{"formula": "Sr2LuGaO5", "sg": "Ima2", "xc": "HSE", "calculated smallest valence-to-conduction band separation at the same k-point [eV]": 3.77}
{"formula": "orthorhombic MoCoCl5", "sg": "Cmcm, #63", "xc": "r2SCAN+U", "magnetic moment [μB/atom]": 0.00}
{"formula": "rhombohedral HgCu2Y2Te5", "sg": "R3m, #160", "xc": "r²SCAN", "enthalpy of formation [eV atom⁻¹]": -0.87}
{"formula": "monoclinic WSrBa2O6", "sg": "C2/m, #12", "xc": "TASK", "calculated difference between the minimum direct gap and the fundamental gap with the TASK functional [eV]": 0.14}